At the r²SCAN level, the Ru_Co defect in CaCo2SiP [#107] (1 in 10) shows a density of states within about 0.4 eV of the Fermi level of 0.515 states/eV per atom.
At the optB86b-vdW level, the neutral Zr_Mg defect (site 1 of 2) in Mg4ZrNb3N8 [#166] (32-atom cell) shows a density of states within about 0.4 eV of the Fermi level of 0.331 states/eV per atom.
At the PBEsol level, Sc2ZrNiCu2Al2Ga [#38] shows a density of states within about 0.4 eV of the Fermi level of 0.571 states/eV per atom, a highest zone-centre vibration of the computed cell of 313.1 cm⁻¹ and an energy of mixing from Sc2ZrNiCu2Al3 and Sc2ZrNiCu2Ga3 in the Amm2 structure of -0.891 meV/atom.
According to optB88-vdW, Y8O3N3 [#21] has a density of states within about 0.4 eV of the Fermi level of 0.527 states/eV per atom.
At the vdW-DF3-opt2 level, Sc4AgZn5 [#123] shows a density of states within about 0.4 eV of the Fermi level of 0.699 states/eV per atom.
At the PBEsol level, the neutral V_Sc defect (13-fold site) in YSc2Zn [#99] (32-atom cell) shows a density of states within about 0.4 eV of the Fermi level of 1.376 states/eV per atom.
According to LDA, the Cd_Ga defect in Ta4ZnGaC2 [#187] (1 in 4) has a density of states within about 0.4 eV of the Fermi level of 0.355 states/eV per atom.
According to vdW-DF2, CrFe5Pd2 [#139] (remark: doubtful) has a density of states within about 0.4 eV of the Fermi level of 1.083 states/eV per atom, a spin polarisation near the Fermi level of -14.03 % and a largest spin moment on one atom of 1.898 μB.